Computed values

Fe7Co (space group C2/m) by r2SCAN meta-GGA -> magnetisation 2.55 T, spin polarisation at Fermi level -60 %
rhombohedral Hf3MoFe8 (space group R3m) by r2SCAN meta-GGA -> magnetisation 1.16 T, spin polarisation at Fermi level 7 %
MnAuZn (space group I4mm) by r2SCAN meta-GGA -> magnetisation 1.09 T, spin polarisation at Fermi level 20 %
Gd4RhCd (space group F-43m) by r2SCAN meta-GGA -> magnetisation 0.27 T, spin polarisation at Fermi level 1 %
orthorhombic Cs2AgCl2F2 (space group Cmce) by r2SCAN+rVV10 -> magnetisation 0.064 T
triclinic K3TiF6 (space group P-1) by r2SCAN+U -> magnetisation 0.069 T
Sc12Fe6In (space group Im-3) by r2SCAN meta-GGA -> magnetisation 0.25 T, spin polarisation at Fermi level -21 %
tetragonal BaPa2Se5 (space group I4/mcm) by r2SCAN+rVV10 -> magnetisation 0.11 T, spin polarisation at Fermi level 100 %
monoclinic CrPO4·H2O (space group C2/c) by r2SCAN+U -> magnetisation 0.42 T
monoclinic Ce2AtBr5 (space group Pm) by r2SCAN+U -> magnetisation 0.083 T
cubic NbV4Sn (space group F-43m) by r2SCAN meta-GGA -> magnetisation 0.14 T, spin polarisation at Fermi level 15 %
K3Sc2PaTe6 (space group C2/m) by r2SCAN+rVV10 -> magnetisation 0.057 T, spin polarisation at Fermi level 82 %